Calculated properties

compound; system; theory; remark; result
4H-silicon carbide; complex of a F interstitial defect and a B-on-C substitution, 4H polytype, 0 charge state, C site with 4 Si neighbors at 1.89 Å; DFT-r2SCAN; -; "Si Bader charge averaged over 2 atoms located 3.3 Å from the center of the defect 2.73 e; net atomic charge from Bader analysis for one C atom 3.4 Å from the center of the defect -2.77 e; net atomic charge from Bader analysis for one Si atom 3.5 Å from the center of the defect 2.72 e; C Bader charge averaged over 2 atoms located 3.5 Å from the center of the defect -2.73 e; net atomic charge from Bader analysis for one Si atom 4.7 Å from the center of the defect 2.73 e; net atomic charge from Bader analysis for one C atom 4.8 Å from the center of the defect -2.73 e"
hydroxylated anatase TiO2(001) with 4.7 terminal OH/nm² after adsorption of 4.7 HF/nm²; cell area 1.28 nm²; r2SCAN+rVV10; a rebuilt layer, which a real surface needn't reach; "mean QTAIM (Bader) atomic charge of added F bonded to 1 Ti -0.69 e; mean length of the F-Ti bonds formed by added F with Ti coordination number 1 1.833 angstrom"
low-density amorphous InGaZnO4 (5.24 g/cm³); "O atom (bonded to 2 In and 1 Ga; to 1 In, 1 Ga and 1 Zn without the defect; 3.81 Å from the defect) at an O vacancy holding two H (charge +2; as one H on metal and a hydroxyl; the missing O was bonded to 2 In and 2 Zn; nearest metals Zn at 1.9 Å, Zn at 2.0 Å, In at 2.3 Å, In at 2.7 Å and Ga at 3.5 Å)"; DFT-r2SCAN; "not checked against measurements; a learned potential made the glass; without the cell's charged background, about 0.2 eV higher per unit of positive charge; with the core hole its sign may differ"; "O 1s XPS binding energy shift (initial-state approximation) referenced to the mean of all O sites in the defect-free film 0.12 eV; initial-state contribution to the O 1s binding energy shift, referenced to the same atom with no defect present 0.12 eV"
clean TiN(100) slab; "surface Ti atom (bonded to 5 N, and to C of the adsorbate; level with the adsorbate-free surface's top heavy atom) beside intact adsorbed CO, surface coverage 0.86 nm⁻²"; r2SCAN on r2SCAN+rVV10 geometries; -; "ground-state Bader charge of Ti 1.79 e; Bader charge on core-ionised Ti, counting the hole's positive charge 1.43 e"